Crystal, Space group, System, Functional, Remark, Ionization energy [eV], experimental value
ordered Na₂S₀.₅Se₀.₅(101) surface, P4/mmm, t_film = 15.3 Å, PBE+D3(BJ), -, 4.0, -
MgCd₂Te₃ (magnesium cadmium telluride), P3m1, "(11-20) slab, t_film = 4.6 Å", HSE06, -, 6.1, -
hexagonal ZnTe(11-20) surface, P6₃mc, t_film = 6.5 Å, PBE, -, 5.5, ZnTe (phase not stated): ionisation energy 5.76 eV (photothreshold)
ScAlO₃ (scandium aluminum oxide), C2/m, "(100) slab, t_film = 12.5 Å", PBEsol, -, 6.5, -
MgHg₂S₂Se(11-20) surface, P3m1, t_film = 4.2 Å, PBE, -, 5.9, -
SnZnSe2, R3m, "sheet, 1 layer", HSE06, doubtful, 6.7, -
TeSeO₆, C2, "sheet, 1L nanosheet", r2SCAN+D4, -, 9.6, -
ordered GaP₀.₅As₀.₅(110) surface, Pmc2₁, t_film = 10.3 Å, PBE, -, 5.1, -
WSSe, P-3m1, "sheet, 1L nanosheet", r2SCAN+rVV10, doubtful, 5.3, -
ordered GaSe₀.₆₂₅S₀.₃₇₅, -, "neutral S vacancy (site 1 of 3) in a sheet, 32 atoms/cell", PBEsol+D3(BJ), -, 5.6, -
cubic SrF₂(111) surface, Fm-3m, t_film = 13.3 Å, PBE+D4, -, 7.7, "SrF2 (Fm-3m): ionisation energy 10.96 eV (printed as work function, counted from valence band top)"
Mg₂OsH₆ (magnesium osmium hydride), Fm-3m, "(111) slab, t_film = 3.8 Å", PBEsol, -, 5.3, -
YSc3InN5, Imm2, "(010) surface, 6.9 Å film", PBEsol, -, 3.7, -
Mg₂AsI(11-20) surface, R3m, t_film = 4.4 Å, PBEsol, -, 5.3, -
Al2PSb, R3m, "(11-20) surface, 8.3 Å film", PBE, -, 5.1, -
BaZn₂As₂ (barium zinc arsenide), -, "(101) film, thickness ≈ 8 Å, indices referred to the ordered cell", r2SCAN+D4, -, 4.7, -
GaAlNAs(11-20) surface, P3m1, t_film = 5.4 Å, PBE, -, 5.1, -
WMoO6, Pm, "sheet, 1 layer", LAK, doubtful, 8.5, -
GaAlP2, R3m, "(11-20) surface, 7.7 Å film", RPBE, -, 5.5, -
BiSb₃Se₂Te₄, Cm, "sheet, 1L nanosheet", PBE+D3(BJ), -, 5.0, -
Mg2HgZnTe4, R3m, "(11-20) surface, 4.6 Å film", RPBE, -, 5.5, -
Sb4S3Te3, Cm, "sheet, 2 layers", r2SCAN+D4, doubtful, 5.8, -
ordered Si₀.₅Ge₀.₅(0001) surface, R-3m, 6.5 Å film with H-terminated surfaces, PBE, -, 4.8, -
Mg₃ZnCd₂Te₆ (magnesium zinc cadmium telluride), Cm, "(010) slab, t_film = 13.6 Å", HSE06@PBE, -, 5.9, -
Ga2NAs, P3m1, "(11-20) surface, 3.6 Å film", PBEsol, -, 5.3, -
NaSnN (sodium tin nitride), P6₃mc, "(11-20) slab, t_film = 6.6 Å", LDA, -, 3.6, -
Mg₆S₃Te₂Se(10-10) surface, P31m, t_film = 12.8 Å, PBE, -, 6.0, -
TiSi₃C₄(11-20) surface, P3m1, t_film = 6.3 Å, PBE, -, 4.9, -
TiGaCl₆ (titanium gallium chloride), -, sheet, PBEsol, -, 5.4, -
ScSbSe₂Te, R3m, "sheet, 1L nanosheet", PBE+D3(BJ), doubtful, 4.6, -
KO₃Cl phase II(11-20) surface, -, t_film = 8.6 Å, HSE06@PBE, -, 7.5, -
MgSn3O4, Pmm2, "sheet, 2 layers", HSE06, doubtful, 5.2, -